Simulation summary

Calculations on C substituting for N (next to 3 Nb and 3 Zr) in HfZrNb2N4 [P-6m2] (1 in 16) with PET-MAD-S 1.6 (machine-learned potential) yield a ΔE_sub of 1.62 eV.
Calculations on In substituting for V in B2 VRu [Pm-3m] (1 in 16) with SevenNet-0 (machine-learned potential) yield a ΔE_sub of 0.66 eV.
Calculations on the Cd_In defect in chalcopyrite AgInTe2 (substituted fraction x = 1/8) with DFT (LDA) (remark: doubtful: it includes the strain energy of another functional's geometry) yield a ΔE_sub of 0.48 eV.
With MACE-MPA-0+D3(BJ) (machine-learned potential), we obtain for the Fe_Ru defect in RuAl2 [Fddd, orthorhombic] (substituted fraction x = 1/16) a ΔE_sub of 1.14 eV.
Calculations on Ti substituting for Sc (site 2 of 2) in Sc2Ga2AlN5 [R3m] (1 in 8) with DFT-HSE06 yield a ΔE_sub of 1.40 eV.
Calculations on the Na_Cu defect in B2 PdCu [Pm-3m, cubic] (substituted fraction x = 1/16) with DFT-PBEsol yield a ΔE_sub of 0.80 eV.
Calculations on Sb substituting for Cu in CuMoO4-III [P-1] (1 in 4) with DFT-PBEsol (remark: not the ground state) yield a ΔE_sub of -2.01 eV.
Calculations on the Pb_In defect in GdInO3 [P63cm, hexagonal] (substituted fraction x = 1/6) with DFT-r2SCAN (remark: doubtful: the cell isn't fully relaxed) yield a ΔE_sub of 2.60 eV.